tetragonal Br1 O3 Sc1 Sr2 (No. 129); r2SCAN+rVV10 shifted to the HSE06 gap; long-wavelength limit of the optical refractive index n_∞ 1.90; high-frequency dielectric constant ε_∞ 3.60; index of refraction n for 589 nm light 1.93; zero-frequency electronic birefringence Δn(0) 0.022; Δn at 589 nm 0.024; ν_d 40
tetragonal P4 Si1 Sn1 Zn2 (No. 82); r2SCAN shifted to the HSE06 gap; long-wavelength limit of the optical refractive index n_∞ 3.08; high-frequency dielectric constant ε_∞ 9.49; index of refraction n for 589 nm light 3.47; zero-frequency electronic birefringence Δn(0) 0.001; Δn at 589 nm 0.000; direct absorption onset at α = 1 μm⁻¹ 2.42 eV
triclinic B2 Ba1 O6 Zn2 (No. 2); r2SCAN shifted to the HSE06 gap; long-wavelength limit of the optical refractive index n_∞ 1.68; high-frequency dielectric constant ε_∞ 2.81; index of refraction n for 589 nm light 1.70; zero-frequency electronic birefringence Δn(0) 0.076; Δn at 589 nm 0.080; ν_d 56
orthorhombic Cu1 H3 Sr1 (No. 36); r2SCAN shifted to the HSE06 gap; long-wavelength limit of the optical refractive index n_∞ 2.29; high-frequency dielectric constant ε_∞ 5.25; index of refraction n for 589 nm light 2.51; zero-frequency electronic birefringence Δn(0) 0.077; Δn at 589 nm 0.114; direct absorption onset at α = 1 μm⁻¹ 2.57 eV
rhombohedral Bi1 Ni2 O6 Y1 (No. 146); r2SCAN+U shifted to the HSE06 gap; long-wavelength limit of the optical refractive index n_∞ 2.22; high-frequency dielectric constant ε_∞ 4.91; index of refraction n for 589 nm light 2.35; zero-frequency electronic birefringence Δn(0) 0.091; Δn at 589 nm 0.121; direct absorption onset at α = 1 μm⁻¹ 2.60 eV
KGaTe2 (C2/c); r2SCAN+rVV10 shifted to the HSE06 gap; long-wavelength limit of the optical refractive index n_∞ 2.45; high-frequency dielectric constant ε_∞ 6.03; index of refraction n for 589 nm light 2.72; zero-frequency electronic birefringence Δn(0) 0.090; Δn at 589 nm 0.187; direct absorption onset at α = 1 μm⁻¹ 2.43 eV
rhombohedral Fe3 Mn1 O24 P6 Sn2 (No. 146); r2SCAN+U shifted to the HSE06 gap; long-wavelength limit of the optical refractive index n_∞ 1.84; high-frequency dielectric constant ε_∞ 3.38; index of refraction n for 589 nm light 1.95; zero-frequency electronic birefringence Δn(0) 0.111; Δn at 589 nm 0.073; direct absorption onset at α = 1 μm⁻¹ 1.32 eV
triclinic C26H46Si2 (No. 2); r2SCAN+rVV10 shifted to the HSE06 gap; long-wavelength limit of the optical refractive index n_∞ 1.63; high-frequency dielectric constant ε_∞ 2.67; index of refraction n for 589 nm light 1.65; zero-frequency electronic birefringence Δn(0) 0.126; Δn at 589 nm 0.140; ν_d 47
α-LiAlH4 (P21/c); r2SCAN shifted to the HSE06 gap; long-wavelength limit of the optical refractive index n_∞ 1.67; high-frequency dielectric constant ε_∞ 2.79; index of refraction n for 589 nm light 1.71; zero-frequency electronic birefringence Δn(0) 0.026; Δn at 589 nm 0.029; ν_d 29
triclinic B10 Ca5 O30 Sn4 Ti1 (No. 2); r2SCAN shifted to the HSE06 gap; long-wavelength limit of the optical refractive index n_∞ 1.75; high-frequency dielectric constant ε_∞ 3.06; index of refraction n for 589 nm light 1.77; zero-frequency electronic birefringence Δn(0) 0.086; Δn at 589 nm 0.091; ν_d 49
orthorhombic Ba2 Nb2 O7 (No. 36); r2SCAN shifted to the HSE06 gap; long-wavelength limit of the optical refractive index n_∞ 2.08; high-frequency dielectric constant ε_∞ 4.32; index of refraction n for 589 nm light 2.13; zero-frequency electronic birefringence Δn(0) 0.053; Δn at 589 nm 0.057; ν_d 29
trigonal Ca1 Cl6 In1 Rb1 (No. 163); r2SCAN+rVV10 shifted to the HSE06 gap; long-wavelength limit of the optical refractive index n_∞ 1.64; high-frequency dielectric constant ε_∞ 2.69; index of refraction n for 589 nm light 1.66; zero-frequency electronic birefringence Δn(0) 0.012; Δn at 589 nm 0.013; ν_d 41
tetragonal erbium pyrogermanate (Er2Ge2O7) (No. 92); r2SCAN shifted to the HSE06 gap; long-wavelength limit of the optical refractive index n_∞ 1.82; high-frequency dielectric constant ε_∞ 3.29; index of refraction n for 589 nm light 1.84; zero-frequency electronic birefringence Δn(0) 0.019; Δn at 589 nm 0.019; ν_d 54; vs experiment: Er2Ge2O7 (β): refractive index 1.938
TlAlTe2 (C2/m); r2SCAN+rVV10 shifted to the HSE06 gap; long-wavelength limit of the optical refractive index n_∞ 3.04; high-frequency dielectric constant ε_∞ 9.26; index of refraction n for 589 nm light 3.65; zero-frequency electronic birefringence Δn(0) 0.139; Δn at 589 nm 0.166; direct absorption onset at α = 1 μm⁻¹ 1.98 eV
monoclinic Ce2 P6 Sr3 Zr1 (No. 12); r2SCAN+rVV10 shifted to the HSE06 gap; long-wavelength limit of the optical refractive index n_∞ 3.67; high-frequency dielectric constant ε_∞ 13.5; index of refraction n for 589 nm light 3.20; zero-frequency electronic birefringence Δn(0) 0.459; Δn at 589 nm 0.324; direct absorption onset at α = 1 μm⁻¹ 1.28 eV
monoclinic Ca7 Cu1 O12 Pt2 (No. 5); r2SCAN shifted to the HSE06 gap; long-wavelength limit of the optical refractive index n_∞ 2.03; high-frequency dielectric constant ε_∞ 4.13; index of refraction n for 589 nm light 2.08; zero-frequency electronic birefringence Δn(0) 0.075; Δn at 589 nm 0.088; ν_d 27
triclinic Fe3 O24 P6 Sb2 Ti1 (No. 1); r2SCAN+U shifted to the HSE06 gap; long-wavelength limit of the optical refractive index n_∞ 1.91; high-frequency dielectric constant ε_∞ 3.65; index of refraction n for 589 nm light 1.92; zero-frequency electronic birefringence Δn(0) 0.138; Δn at 589 nm 0.028; direct absorption onset at α = 1 μm⁻¹ 1.02 eV
triclinic C20H18N2O8 (No. 2); r2SCAN+rVV10 shifted to the HSE06 gap; long-wavelength limit of the optical refractive index n_∞ 1.85; high-frequency dielectric constant ε_∞ 3.43; index of refraction n for 589 nm light 1.96; zero-frequency electronic birefringence Δn(0) 0.678; Δn at 589 nm 0.871; direct absorption onset at α = 1 μm⁻¹ 3.34 eV
BaFeP2O7 (P21/c); r2SCAN+U shifted to the HSE06 gap; long-wavelength limit of the optical refractive index n_∞ 1.67; high-frequency dielectric constant ε_∞ 2.80; index of refraction n for 589 nm light 1.69; zero-frequency electronic birefringence Δn(0) 0.010; Δn at 589 nm 0.011; ν_d 62
orthorhombic F1 Fe1 Na2 O4 P1 (No. 60); r2SCAN+U shifted to the HSE06 gap; long-wavelength limit of the optical refractive index n_∞ 1.59; high-frequency dielectric constant ε_∞ 2.54; index of refraction n for 589 nm light 1.61; zero-frequency electronic birefringence Δn(0) 0.008; Δn at 589 nm 0.009; ν_d 56
K3Nb3Si2O13 (P-62c); r2SCAN shifted to the HSE06 gap; long-wavelength limit of the optical refractive index n_∞ 1.98; high-frequency dielectric constant ε_∞ 3.92; index of refraction n for 589 nm light 2.04; zero-frequency electronic birefringence Δn(0) 0.117; Δn at 589 nm 0.143; ν_d 21
rhombohedral boron carbide (No. 166); r2SCAN shifted to the HSE06 gap; long-wavelength limit of the optical refractive index n_∞ 2.74; high-frequency dielectric constant ε_∞ 7.50; index of refraction n for 589 nm light 2.90; zero-frequency electronic birefringence Δn(0) 0.306; Δn at 589 nm 0.353; direct absorption onset at α = 1 μm⁻¹ 2.74 eV; vs experiment: refractive index 3.231 (trigonal, at 589 nm)
triclinic Al1 In1 Se3 Te1 Zn1 (No. 1); r2SCAN+rVV10 shifted to the HSE06 gap; long-wavelength limit of the optical refractive index n_∞ 2.61; high-frequency dielectric constant ε_∞ 6.84; index of refraction n for 589 nm light 2.89; zero-frequency electronic birefringence Δn(0) 0.076; Δn at 589 nm 0.194; direct absorption onset at α = 1 μm⁻¹ 2.29 eV
orthorhombic Ce1 F6 Ti1 (No. 71); r2SCAN+U shifted to the HSE06 gap; long-wavelength limit of the optical refractive index n_∞ 1.43; high-frequency dielectric constant ε_∞ 2.05; index of refraction n for 589 nm light 1.44; zero-frequency electronic birefringence Δn(0) 0.006; Δn at 589 nm 0.009; ν_d 40
triclinic Mo1 O6 Sr3 (No. 1); r2SCAN shifted to the HSE06 gap; long-wavelength limit of the optical refractive index n_∞ 2.09; high-frequency dielectric constant ε_∞ 4.37; index of refraction n for 589 nm light 2.17; zero-frequency electronic birefringence Δn(0) 0.021; Δn at 589 nm 0.024; ν_d 19
orthorhombic Bi2 O8 Os1 Sr1 (No. 65); r2SCAN shifted to the HSE06 gap+SOC; long-wavelength limit of the optical refractive index n_∞ 3.76; high-frequency dielectric constant ε_∞ 14.2; index of refraction n for 589 nm light 2.00; zero-frequency electronic birefringence Δn(0) 1.727; Δn at 589 nm 1.841; direct absorption onset at α = 1 μm⁻¹ 0.72 eV
trigonal Br6 Cs1 Nd1 Sr1 (No. 163); r2SCAN+rVV10 shifted to the HSE06 gap; long-wavelength limit of the optical refractive index n_∞ 1.70; high-frequency dielectric constant ε_∞ 2.88; index of refraction n for 589 nm light 1.73; zero-frequency electronic birefringence Δn(0) 0.004; Δn at 589 nm 0.004; ν_d 31
monoclinic Cl2 I1 Nb1 O1 (No. 5); r2SCAN+rVV10 shifted to the HSE06 gap; long-wavelength limit of the optical refractive index n_∞ 2.35; high-frequency dielectric constant ε_∞ 5.53; index of refraction n for 589 nm light 2.74; zero-frequency electronic birefringence Δn(0) 0.414; Δn at 589 nm 0.845; direct absorption onset at α = 1 μm⁻¹ 2.23 eV
tetragonal Ba1 F1 La1 Se2 (No. 129); r2SCAN+rVV10 shifted to the HSE06 gap; long-wavelength limit of the optical refractive index n_∞ 2.30; high-frequency dielectric constant ε_∞ 5.29; index of refraction n for 589 nm light 2.44; zero-frequency electronic birefringence Δn(0) 0.111; Δn at 589 nm 0.155; direct absorption onset at α = 1 μm⁻¹ 2.71 eV
monoclinic C17H14O2 (No. 9); r2SCAN+rVV10 shifted to the HSE06 gap; long-wavelength limit of the optical refractive index n_∞ 1.98; high-frequency dielectric constant ε_∞ 3.91; index of refraction n for 589 nm light 2.21; zero-frequency electronic birefringence Δn(0) 0.769; Δn at 589 nm 1.168; direct absorption onset at α = 1 μm⁻¹ 2.70 eV
monoclinic As2 Ga1 Rb2 (No. 14); r2SCAN+rVV10 shifted to the HSE06 gap; long-wavelength limit of the optical refractive index n_∞ 2.50; high-frequency dielectric constant ε_∞ 6.26; index of refraction n for 589 nm light 3.08; zero-frequency electronic birefringence Δn(0) 0.692; Δn at 589 nm 1.491; direct absorption onset at α = 1 μm⁻¹ 1.77 eV
orthorhombic Au2 Na1 P1 Se4 (No. 23); r2SCAN+rVV10 shifted to the HSE06 gap; long-wavelength limit of the optical refractive index n_∞ 2.66; high-frequency dielectric constant ε_∞ 7.06; index of refraction n for 589 nm light 2.93; zero-frequency electronic birefringence Δn(0) 0.315; Δn at 589 nm 0.397; direct absorption onset at α = 1 μm⁻¹ 2.32 eV